{"formula": "InGaZnO4 quenched into the amorphous state at 3 K ps⁻¹", "case": "O atom (bonded to 2 In, 1 Ga and 1 Zn; 2.53 Å from the defect) at an O vacancy holding one H (charge -1; as H on metal; the missing O was bonded to 2 Ga and 1 Zn; nearest metals Ga at 1.6 Å, Zn at 1.7 Å, Ga at 2.1 Å, Ga at 3.1 Å and Zn at 3.5 Å)", "xc": "r²SCAN", "remark": "such values missed their lab check; a learned potential made the glass; it may ionize in a larger cell; metals trap two of the electrons, and in HSE06 such forms are almost never as stable as charge +1; the sign means little, as η is near 1", "nuclear quadrupole coupling constant C_Q of ¹⁷O [MHz]": -1.55, "EFG tensor asymmetry": 0.99}
{"formula": "amorphous In-Ga-Zn oxide (In:Ga:Zn = 5:1:6)", "case": "O atom (bonded to 2 In and 2 Zn at 2.04 to 2.20 Å), defect-free, quenched sample 2", "xc": "HSE06 on r²SCAN geometries", "remark": "such values missed their lab check; a learned potential made the glass; the sign means little, as η is near 1", "nuclear quadrupole coupling constant C_Q of ¹⁷O [MHz]": -4.03}